First-principles data

Q: What does TM give for TiV4Mo3 [P4/mmm]?
A: The density of states within about 0.2 eV of the Fermi level is 1.312 states/eV per atom.

Q: What does DFT-HSE06 give for tungstic oxide [P2₁/c] (+1.2% shear, axes [001] and [010])?
A: The calculated band gap is 3.02 eV.
Experiment gives unstrained WO3 (phase not stated) a band gap of 2.8 eV (orthorhombic).

Task: estimate the DFT-HSE06 result for BaCu₂As₂ [P4/mmm] (in the unit cell of BaPd₂As₂).
Answer: calculated band gap 0.00 eV

Task: estimate the rSCAN result for YPt₃P [P4mm].
Answer: formation energy -1.10 eV per atom

Task: estimate the DFT-PBEsol result for InGaNSb [Pmn2₁] (remark: without LO-TO splitting).
Answer: highest zone-center phonon frequency 539 cm⁻¹

Task: estimate the GFN1-xTB (tight binding) result for WSi₃C₄ [Amm2].
Answer: volume 12.0 Å³ per atom

Q: What does DFT-r2SCAN give for CaMgIn₄O₈ [Pm]?
A: The highest zone-centre vibration of the computed cell is 666.6 cm⁻¹.

Q: What does DFT-r2SCAN give for Ba4SbBiO [I4mm] (remark: without LO-TO splitting)?
A: The highest zone-center phonon frequency is 235 cm⁻¹.

Task: estimate the DFT-PBEsol result for V₄CrMn [P4/mmm].
Answer: density of states within about 0.2 eV of the Fermi level 0.839 states/eV per atom

Q: What does PET-OMat-S (machine-learned potential) give for Lu4SnC2P [P-6m2]?
A: The formation energy is -0.75 eV per atom.

Task: estimate the DFT (LDA) result for Sr₃Bi₂O₈ [R-3m].
Answer: mean electron effective mass 0.25 electron masses

Q: What does PET-OMAD-S (machine-learned potential) give for CuAlSnSe₄ [I-4] (ε_biax = +2% in the (001) plane)?
A: The volume is 24.7 Å³ per atom.

Task: estimate the DFT-PBEsol result for BaCaCdTe₃ [Cmcm].
Answer: lowest optical phonon at the zone centre (negative if imaginary) 23.93 cm⁻¹, mean electronic relative permittivity 7.739 and long-wavelength refractive index (mean over directions) 2.782

Task: estimate the DFT (LDA) result for Cu₃Ag₃Al₂ [P-62m] (in the unit cell of Au₃Ag₃Al₂).
Answer: density of states within about 0.2 eV of the Fermi level 0.263 states/eV per atom

Q: What does DFT-HSE06 give for TiGaSi [Cmcm] (+1.6% axial strain in the [010] direction)?
A: The volume is 15.0 Å³ per atom.

Task: estimate the DFT-r2SCAN result for Ba₆ZrO₈ [Fm-3m].
Answer: highest zone-centre vibration of the computed cell 543.7 cm⁻¹

Q: What does DFT-PBEsol give for Sc₂HfGaC [P4/mmm] (remark: without LO-TO splitting)?
A: The highest zone-center phonon frequency is 602 cm⁻¹.

Task: estimate the DFT-r2SCAN result for K2Ca2BiAs [P4mm] (+0.75% biaxial strain in the (001) plane).
Answer: volume 37.3 Å³ per atom

Q: What does DFT-r2SCAN give for Pd4Au [Immm]?
A: The lattice constant a is 2.807 Å, the lattice constant b is 3.919 Å, the lattice constant c is 14.03 Å, the density is 13.40 g/cm³, the mean distance to the nearest neighbour is 2.760 Å and the shortest distance from Pd to its first shell of neighbours is 2.748 Å.

Task: estimate the DFT-HSE06 result for CuNiGaAl [P4mm].
Answer: calculated band gap 0.00 eV

Q: What does DFT-HSE06 give for Na₂SnGeI₆ [R3] (remark: doubtful: this method may have relaxed the cell to another structure than the given one; without LO-TO splitting)?
A: The highest zone-center phonon frequency is 169 cm⁻¹.

Task: estimate the DFT-r2SCAN result for TiNiSi₄ [R-3m].
Answer: volume 14.6 Å³ per atom

Task: estimate the DFT (LDA) result for CaAuAgSiGe [C222₁] (remark: doubtful: it includes the strain energy of another functional's geometry).
Answer: energy of mixing from CaAuAgGe2 and CaAuAgSi2 in the I-4m2 structure -1.071 meV/atom

Task: estimate the PET-OMat-S (machine-learned potential) result for KRuSe₂ [R3m].
Answer: volume 23.7 Å³ per atom

Q: What does DD-PBE0 give for CaBe₅P₄ [P-3m1]?
A: The calculated band gap is 1.00 eV.

Q: What does DFT-HSE06 give for Ag₄Pt₂GaSi [P-6m2] (in the unit cell of Mg₄Pt₂GaSi)?
A: The calculated band gap is 0.00 eV.

Task: estimate the SCAN+rVV10 result for Y2LuF3Br6 [C2/m].
Answer: formation energy -3.01 eV per atom

Task: estimate the PET-OMAD-S (machine-learned potential) result for ZrWGe₂Si₂ [P4mm].
Answer: lowest optical phonon at the zone centre (negative if imaginary) 123.0 cm⁻¹

Q: What does DFT-PBEsol give for TaZrCrRu [P4mm] (remark: without LO-TO splitting)?
A: The highest zone-center phonon frequency is 265 cm⁻¹.

Task: estimate the DFT-HSE06 result for B1 hafnium mononitride (+1.8% shear, axes [110] and [001]).
Answer: density of states within about 0.2 eV of the Fermi level 0.263 states/eV per atom, mean Fermi velocity 12.36 10⁵ m/s, energy relative to the unstrained cell 1.184 meV/atom and shear stress 2.069 GPa

Task: estimate the r²SCAN+SOC result for Y6InAgZn4 [I4/mmm].
Answer: formation energy -0.44 eV per atom

Task: estimate the DFT-PBEsol result for Li₂BaCaSb₂ [P-3m1] (remark: doubtful: it relaxed to a cell whose proportions differ from the given one's by over 8%).
Answer: highest zone-centre vibration of the computed cell 380.3 cm⁻¹